Computed values

dissociation of CHNH* into CNH* and H* on the Si-terminated TiSi(210) surface (lattice parameters b < c < a)
functional: optB88-vdW//rev-vdW-DF2
remark: not checked against measurements
reaction energy (each species adsorbed separately): 0.44 eV

amorphous SiO2 surface bearing 4.1 OH groups per nm², reaction O-[C5H13O2Si]* + MoO2Cl2 → O-MoOCl2(O[C5H13O2Si])* at a full inhibitor layer of trimethoxy(propyl)silane (bound by Si(nPr)(OMe)3 + H* → SiC5H13O2* + CH4O; 2.8 per nm²), less one molecule per cell,, surface cell area 1.45 nm²
functional: ωB97M-V//r²SCAN+rVV10
remark: not checked against measurements; one patch of a glass that a learned potential made; the slab has a lower form
reaction energy (from the separated reactants to the adsorbed products): -0.16 eV

dissociation of SiH3N(C(CH3)(NCH(CH3)2))(CH(CH3)2)* into iPr-amd* and SiH3* on Si-terminated NiSi2(111), iPr-amd: N,N'-diisopropylacetamidinate
functional: optB88-vdW//rev-vdW-DF2
remark: not checked against measurements
reaction energy (each species adsorbed separately): -1.03 eV

otherwise clean silicon (001)-2×1 surface with one germanium atom just beneath the site, reaction Cl* + H* → HCl(g) (recombinative desorption) at neighbouring atoms of two dimers in one row (Si-Cl and Si-H), 2.36 nm² supercell
functional: r²SCAN+rVV10
remark: not checked against measurements
reaction energy (to the separated products): 2.82 eV